First-principles data

formula, case, method, remark, result
amorphous Si3N4 with 4.3 × 10¹⁴ F/cm² and 4.3 × 10¹⁴ NH/cm², "tricarbonyl(2,3-dimethylbutadiene)ruthenium adsorbed, 1.16 nm² surface unit cell, gas-phase pressure of 10 Pa", transition-state theory on rev-vdW-DF2//r²SCAN+rVV10, not checked against measurements; one patch of a glass that a learned potential made; the slab has a lower form, "log10 of the equilibrium fractional coverage by the intact molecule, ignoring reactions (250 °C) -8.2"
a-SiO2 slab with 4.1 surface OH per nm², "(tert-butylimido)tris(dimethylamido)tantalum adsorbed on a full inhibitor layer of (dimethylamino)trimethylsilane (bound by SiMe3(NMe2) + H* → SiC3H9* + C2H7N; 2.8 per nm²), 1.45 nm² surface unit cell, gas-phase pressure of 10 Pa", transition-state theory on HSE06-D3(BJ)//r²SCAN+rVV10, not checked against measurements; one patch of a glass that a learned potential made; the slab has a lower form; with estimated vibrations, "log10 of the equilibrium fractional coverage by the intact molecule, ignoring reactions (250 °C) -9.4"
clean (100) surface of TiN, "trimethylindium adsorbed on a full inhibitor layer of butanethiol (bound by BuSH → C4H9S* + ½ H2; 5.6 per nm²), less one molecule per cell,, 1.78 nm² surface unit cell, gas-phase pressure of 10 Pa", transition-state theory on r²SCAN+rVV10, not checked against measurements; its electronic state is in doubt; the reference layer relaxed to a lower form; with estimated vibrations, "log10 of the equilibrium fractional coverage by the intact molecule, ignoring reactions (250 °C) -8.8"
bare W(110) slab, "Mo(CO)6 adsorbed on a full inhibitor layer of 1-octanethiol (bound by OctSH → C8H17S* + ½ H2; 6.1 per nm²), 1.48 nm² surface unit cell, gas-phase pressure of 10 Pa", transition-state theory on r²SCAN+rVV10, not checked against measurements; with estimated vibrations, "log10 of the equilibrium fractional coverage by the intact molecule, ignoring reactions (250 °C) -10.5"
"Ru(0001)-(2×2)-O (0.25 ML, hcp sites)", "MoO2Cl2 adsorbed on a full inhibitor layer of butanethiol (bound by BuSH → C4H9S* + ½ H2; 5.7 per nm²), 1.76 nm² surface unit cell, gas-phase pressure of 10 Pa", transition-state theory on r²SCAN+rVV10, not checked against measurements; with estimated vibrations, "log10 of the equilibrium fractional coverage by the intact molecule, ignoring reactions (400 °C) -8.8"
bare Co(0001) slab, "dicarbonyl(cyclopentadienyl)cobalt adsorbed on a full inhibitor layer of aniline (bound by aniline → C6H6N* + ½ H2; 2.0 per nm²), 1.47 nm² surface unit cell, gas-phase pressure of 10 Pa", transition-state theory on optB88-vdW//r²SCAN+rVV10, "not checked against measurements; the inhibitors move aside, over an unknown barrier; with estimated vibrations", "log10 of the equilibrium fractional coverage by the intact molecule, ignoring reactions (250 °C) -5.0"
bare Cu(111) slab, "HfCl4 adsorbed on a full inhibitor layer of 1,2-ethanedithiol (bound by ethanedithiol → C2H5S2* + ½ H2; 6.1 per nm²), 1.48 nm² surface unit cell, gas-phase pressure of 10 Pa", transition-state theory on rev-vdW-DF2//r²SCAN+rVV10, not checked against measurements; with estimated vibrations, "log10 of the equilibrium fractional coverage by the intact molecule, ignoring reactions (250 °C) -7.1"
"bare TaN(100), cubic phase, distorted", "HfCl4 adsorbed on a full inhibitor layer of (dimethylamino)trimethylsilane (bound by SiMe3(NMe2) → SiC5H14N* + ½ H2; 1.9 per nm²), less one molecule per cell,, 1.54 nm² surface unit cell, gas-phase pressure of 10 Pa", transition-state theory on rev-vdW-DF2//r²SCAN+rVV10, not checked against measurements; its electronic state is in doubt; the ideal slab's distortion is peculiar to this cell; with estimated vibrations, "log10 of the equilibrium fractional coverage by the intact molecule, ignoring reactions (250 °C) 0.0"
wurtzite CoO(0001) with 5.7 bridging OH per nm² (a model of cobalt's native oxide), "H2O adsorbed on a full inhibitor layer of ethanol (bound by EtOH + OH* → C2H5O* + H2O; 5.7 per nm²), 1.40 nm² cell, gas at 10 Pa", transition-state theory on optB88-vdW//r²SCAN+rVV10, r2SCAN+rVV10 missed its lab check on layers' densities and losses; includes a rearrangement of the surface; the reference surface relaxed to a lower form; this method nearly closes the oxide's gap, "log10 of the equilibrium fractional coverage by the intact molecule, ignoring reactions (250 °C) -5.8"
clean (110) surface of RuO2, "HfCl4 adsorbed on a full inhibitor layer of aniline (bound by aniline → C6H6N* + H*; 1.7 per nm²), 1.18 nm² surface unit cell, gas-phase pressure of 10 Pa", transition-state theory on optB88-vdW//r²SCAN+rVV10, not checked against measurements; its electronic state is in doubt; r2SCAN+rVV10's magnetism here may be an artefact; with estimated vibrations, "log10 of the equilibrium fractional coverage by the intact molecule, ignoring reactions (250 °C) 0.0"
amorphous WO3 with 4.1 OH/nm² (model of the native oxide on W), "H2O adsorbed on a full inhibitor layer of trimethoxy(propyl)silane (bound by Si(nPr)(OMe)3 + H* → SiC5H13O2* + CH4O; 2.0 per nm²), 1.46 nm² surface unit cell, gas-phase pressure of 10 Pa", transition-state theory on ωB97M-V//r²SCAN+rVV10, r2SCAN+rVV10 missed its lab check on layers' densities and losses; one patch of a glass that a learned potential made, "log10 of the equilibrium fractional coverage by the intact molecule, ignoring reactions (250 °C) -8.2"
a-Al2O3 slab with 7.2 surface OH per nm², "WOCl4 adsorbed on a full inhibitor layer of (dimethylamino)trimethylsilane (bound by SiMe3(NMe2) + H* → SiC3H9* + C2H7N; 2.7 per nm²), 1.11 nm² surface unit cell, gas-phase pressure of 10 Pa", transition-state theory on optB88-vdW//r²SCAN+rVV10, not checked against measurements; one patch of a glass that a learned potential made; the slab has a lower form; with estimated vibrations, "log10 of the equilibrium fractional coverage by the intact molecule, ignoring reactions (400 °C) -7.2"
a-InGaZnO4 slab with 6.9 surface OH per nm², "tetrakis(ethylmethylamido)hafnium adsorbed, 2.33 nm² surface unit cell, gas-phase pressure of 10 Pa", transition-state theory on r²SCAN+rVV10, not checked against measurements; includes a rearrangement of the surface; one patch of a glass that a learned potential made; the adsorbed molecule has a nearly broken bond; the slab has a lower form, "log10 of the equilibrium fractional coverage by the intact molecule, ignoring reactions (250 °C) 0.0"
a-HfO2 slab with 6.7 surface OH per nm², "tetrakis(dimethylamido)hafnium adsorbed on a full inhibitor layer of p-toluidine (bound by toluidine + OH* → C7H8N* + H2O; 4.2 per nm²), 1.19 nm² surface unit cell, gas-phase pressure of 10 Pa", transition-state theory on rev-vdW-DF2//r²SCAN+rVV10, not checked against measurements; one patch of a glass that a learned potential made; with estimated vibrations, "log10 of the equilibrium fractional coverage by the intact molecule, ignoring reactions (250 °C) -10.4"
pristine C54-TiSi2(001), "tetrakis(dimethylamido)hafnium adsorbed on a full inhibitor layer of acetic acid (bound by AcOH → C2H3O2* + H*; 3.2 per nm²), less one molecule per cell,, 1.57 nm² surface unit cell, gas-phase pressure of 10 Pa", transition-state theory on optB88-vdW//r²SCAN+rVV10, not checked against measurements; the slab has a lower form; with estimated vibrations, "log10 of the equilibrium fractional coverage by the intact molecule, ignoring reactions (250 °C) 0.0"
bare Mo(110) slab, "H2 adsorbed on a full inhibitor layer of N,N-dimethylaniline (bound by PhNMe2 → C8H10N* + ½ H2; 2.0 per nm²), 1.54 nm² surface unit cell, gas-phase pressure of 10 Pa", transition-state theory on r²SCAN+rVV10, this method missed its lab check on layers' densities and losses, "log10 of the equilibrium fractional coverage by the intact molecule, ignoring reactions (250 °C) -7.3"
a-MoO3 with 4.1 OH/nm² (Mo native oxide model), "MoCl5 adsorbed on a full inhibitor layer of butylphosphonic acid (bound by BuPO3H2 + OH* → PC4H10O3* + H2O; 3.4 per nm²), 1.46 nm² surface unit cell, gas-phase pressure of 10 Pa", transition-state theory on rev-vdW-DF2//r²SCAN+rVV10, not checked against measurements; one patch of a glass that a learned potential made; with estimated vibrations, "log10 of the equilibrium fractional coverage by the intact molecule, ignoring reactions (400 °C) -7.0"